Calculated properties

| Formula | Space group | Functional | Result |
|---|---|---|---|
| CuHgMn₂O₆ | C2/m | r2SCAN+U | nearest-neighbour Mn–O distance 1.84 Å; nearest-neighbour Cu–O distance 1.93 Å; nearest-neighbour Hg–O distance 2.04 Å |
| LaNiIr | C2/m | r²SCAN | ρλ along the worst axis 44.9 ×10⁻¹⁶ Ω m² |
| CrOsO4 | Cmmm | r2SCAN+U | nearest-neighbour Os–O distance 1.88 Å; nearest-neighbour Cr–O distance 1.95 Å |
| Ca₂LaNi₄Al₂ | C2/m | r²SCAN | stiffness coefficient c11 95.4 GPa; stiffness coefficient c12 46.4 GPa; stiffness coefficient c13 51.1 GPa; stiffness coefficient c22 128 GPa; stiffness coefficient c23 55.5 GPa; stiffness coefficient c33 107 GPa |
| CsCd4Sb3 | P4/mmm | r2SCAN+rVV10 | 450 nm reflectance 52 %; 550 nm reflectance 49 %; 633 nm reflectance 47 %; 650 nm reflectance 47 % |
| Y3CuIn3Ge2 | P-62m | r²SCAN | EFG tensor eigenvalue Vzz for Y 1.99 ×10²¹ V/m²; Y-site field-gradient asymmetry parameter 0.10; EFG tensor eigenvalue Vzz for Cu -2.09 ×10²¹ V/m²; Cu-site field-gradient asymmetry parameter 0.00; size of the Cu NMR quadrupolar coupling CQ 11.1 MHz; highest zero-field quadrupole resonance frequency of the Cu nuclei 5.56 MHz |
| WCrAsO | P4/nmm | r²SCAN | average volume per atom 17.4 Å³ per atom |
| Zr₄CuN₂ | Cmcm | r²SCAN | real relative permittivity (n² − k²) at 633 nm 2.3; dielectric loss factor ε″ at 633 nm wavelength 18 |
| SrAl₂C₂ | P-3m1 | HSE | theoretical lowest direct bandgap 2.14 eV; theoretical band gap including spin-orbit coupling 1.11 eV |
| K₂Bi₈S₁₃ | C2/m | r2SCAN+rVV10 | mean net atomic charge of K from Bader analysis 0.83 e; mean net atomic charge of Bi from Bader analysis 1.35 e; mean net atomic charge of S from Bader analysis -0.96 e |
| Ni2Pd4P3 | Amm2 | r²SCAN | ratio of absorption cross-section to particle volume for a small sphere suspended in water at wavelengths of 400 to 700 nm 17 μm²/μm³; ratio of absorption cross-section to particle volume for a small sphere suspended in water at wavelengths of 700 to 1350 nm 6.2 μm²/μm³ |
| RbLu₅Te₈ | C2/m | r2SCAN+rVV10 | E_hull 3 meV atom⁻¹; atomisation energy per atom 4.68 eV per atom; D_calc 6.86 g/cc; ΔEf with SOC -1.542 eV per atom |